Computed values

Q: What does TASK on r2SCAN+rVV10 geometries give for a shorted capacitor of tetragonal (P4mm) PbZr0.5Ti0.5O3 (001) between Al(001) electrodes (16 cation planes thick, ending in (Zr,Ti)O2 below and PbO above, ordered alloy, fcc Al strained to fit the film, abrupt single-domain model, polarized away from the top interface) (remark: the same calculation in HSE06 missed its lab check)?
A: The EC − EF at the interface that the polarisation points away from is 1.52 eV, the conduction-band offset from the electrode Fermi level (P toward the interface) is 0.85 eV, the hole SBH at the interface on the tail side of the polarization vector is 1.89 eV and the hole barrier height for polarization directed toward the interface is 2.56 eV.